formula	symmetry	method	remark	energy of mixing from NaZr3O6 and NaHf3O6 in the Cm structure [meV/atom]
NaHf2ZrO6	Cm	DFT-r2SCAN	doubtful: the cell and its end members may not have kept one structure	-13.12